Calculated properties

1. InGaZnO4 (amorphous, quench rate = 270 K/ps), O atom (bonded to 3 In and 1 Zn; to 2 In and 2 Zn without the defect; 3.78 Å from the defect) at an O vacancy (charge +2; the missing O was bonded to 1 In, 1 Ga and 2 Zn; nearest metals Zn at 1.6 Å, In at 2.3 Å, Zn at 2.3 Å, Ga at 2.7 Å and In at 3.4 Å): HSE06 on r2SCAN geometries (remark: such values missed their lab check; a learned potential made the glass) quadrupole coupling C_Q of ¹⁷O 3.28 MHz
2. amorphous InGaO_x (In/Ga = 1/1), O atom (bonded to 1 In and 2 Ga; 3.02 Å from the defect) at an O vacancy holding one H (charge +1; as H on metal; the missing O was bonded to 1 In and 2 Ga; nearest metals Ga at 1.8 Å, In at 2.0 Å, Ga at 2.7 Å, Ga at 3.0 Å and In at 3.2 Å): LAK on r2SCAN geometries (remark: such values missed their lab check; a learned potential made the glass; the sign means little, as η is near 1) quadrupole coupling C_Q of ¹⁷O 3.37 MHz
3. a-InGaZnO (In:Ga:Zn = 1:3:2), O atom (bonded to 4 Zn at 1.91 to 2.01 Å), defect-free quenched configuration #5: r2SCAN with semicore states (remark: such values missed their lab check; a learned potential made the glass) quadrupole coupling C_Q of ¹⁷O 1.86 MHz
4. amorphous In-Ga-Zn oxide (In:Ga:Zn = 1:4:1), O atom (bonded to 1 In and 2 Ga; 2.86 Å from the defect) at interstitial H (charge -1; as a hydroxyl; nearest metals Ga at 2.4 Å, Ga at 2.5 Å, In at 2.6 Å, Ga at 2.7 Å and In at 2.9 Å): LAK on r2SCAN geometries (remark: such values missed their lab check; a learned potential made the glass; metals trap two of the electrons, and in HSE06 such forms are almost never as stable as charge +1; includes a lasting rearrangement of the glass) quadrupole coupling C_Q of ¹⁷O 4.07 MHz
5. amorphous Ga-Zn oxide (Ga:Zn = 2:1), O atom (bonded to 1 Ga and 2 Zn at 1.85 to 1.90 Å), defect-free, quenched sample 1: HSE06 on r2SCAN geometries (remark: such values missed their lab check; a learned potential made the glass) quadrupole coupling C_Q of ¹⁷O 5.29 MHz
6. amorphous InGaO_x (In/Ga = 3/1), O atom (neighbours Ga at 1.86 Å (which has 3 O), In at 2.13 Å (5 O), In at 2.21 Å (5 O); 1.88 Å from the defect) at an O vacancy holding one H (charge -1; as H on metal; the missing O was bonded to 3 In and 1 Ga; nearest metals Ga at 1.3 Å, In at 1.7 Å, In at 2.6 Å, In at 2.6 Å and In at 3.7 Å): HSE06 on r2SCAN geometries (remark: such values missed their lab check; a learned potential made the glass; metals trap two of the electrons, and in HSE06 such forms are almost never as stable as charge +1; the sign means little, as η is near 1) quadrupole coupling C_Q of ¹⁷O 4.14 MHz, field-gradient asymmetry η 0.89
7. a-InGaZnO (In:Ga:Zn = 10:1:1), O atom (bonded to 3 In and 1 Ga at 1.87 to 2.49 Å), defect-free quenched configuration #4: HSE06 on r2SCAN geometries (remark: such values missed their lab check; a learned potential made the glass) quadrupole coupling C_Q of ¹⁷O 3.11 MHz
8. amorphous Ga2O3, O atom (bonded to 3 Ga; 3.88 Å from the defect) at interstitial H (charge -1; as H on metal; nearest metals Ga at 1.6 Å, Ga at 2.5 Å, Ga at 2.6 Å, Ga at 2.8 Å and Ga at 3.7 Å): HSE06 on r2SCAN geometries (remark: such values missed their lab check; a learned potential made the glass; usually not the lowest form at this charge; includes a lasting rearrangement of the glass) quadrupole coupling C_Q of ¹⁷O 6.37 MHz
9. a-InGaZnO (In:Ga:Zn = 3:1:1), O atom (bonded to 3 In; 2.62 Å from the defect) at interstitial H (charge -1; as H on metal; nearest metals In at 1.7 Å, In at 2.1 Å, In at 3.1 Å, In at 3.5 Å and Ga at 4.0 Å): LAK on r2SCAN geometries (remark: such values missed their lab check; a learned potential made the glass; usually not the lowest form at this charge; includes a lasting rearrangement of the glass) quadrupole coupling C_Q of ¹⁷O 5.31 MHz
10. amorphous Ga-Zn oxide (Ga:Zn = 5:1), O atom (bonded to 3 Ga; 2.71 Å from the defect) at an O vacancy holding two H (charge +2; as one H on metal and a hydroxyl; the missing O was bonded to 3 Ga; nearest metals Ga at 1.8 Å, Ga at 1.9 Å, Ga at 2.2 Å, Ga at 3.4 Å and Ga at 3.7 Å): LAK on r2SCAN geometries (remark: such values missed their lab check; a learned potential made the glass) quadrupole coupling C_Q of ¹⁷O 5.18 MHz
11. amorphous In-Ga-Zn oxide (In:Ga:Zn = 5:1:3), O atom (bonded to 2 In, 1 Ga and 1 Zn; 2.80 Å from the defect) at an O vacancy (charge 0; the missing O was bonded to 2 In and 1 Zn; nearest metals In at 1.4 Å, In at 2.1 Å, Zn at 2.2 Å, In at 3.2 Å and Zn at 3.3 Å): HSE06 on r2SCAN geometries (remark: such values missed their lab check; a learned potential made the glass) quadrupole coupling C_Q of ¹⁷O -1.84 MHz
12. amorphous In-Zn oxide (In:Zn = 1:5), O atom (bonded to 4 Zn at 1.87 to 2.11 Å), defect-free, quenched sample 1: HSE06 on r2SCAN geometries (remark: such values missed their lab check; a learned potential made the glass) quadrupole coupling C_Q of ¹⁷O -2.54 MHz